Formula, Space group, Functional, Volume [Å³/atom]
LiSrCdAsS, P-3m1, r²SCAN+rVV10, 23